WC run on NiAuSn (I4/mmm, tetragonal) finished: density of states within about 0.2 eV of the Fermi level = 0.671 states/eV per atom
PBEsol run on YAuCuSi2 (I-4m2, tetragonal) finished: density of states within about 0.2 eV of the Fermi level = 0.207 states/eV per atom, shear modulus (Hill average) = 66.36 GPa, Young's modulus (Hill average) = 170.2 GPa, elastic constant C11 = 202.0 GPa, elastic constant C12 = 69.69 GPa, elastic constant C13 = 101.3 GPa